DFT results

Compound	System	Method	Remark	¹⁷O quadrupole coupling constant [MHz]	net unpaired spin inside the atomic Voronoi polyhedron [electrons]
ferroelectric orthorhombic HfO2	Sr substituting for Hf neighboring F substituting for O, charge 0, spin 1/2, on the O site with 3 Hf at a mean 2.10 Å, about C1 symmetry, nucleus: O with 1 O at 2.07 Å, 2 Hf at 2.08 Å and 1 Sr at 2.33 Å, with the most spin	r²SCAN on HSE06 geometries	this charge is never the stable one; the electron may be partly the host's own	-8.97	0.557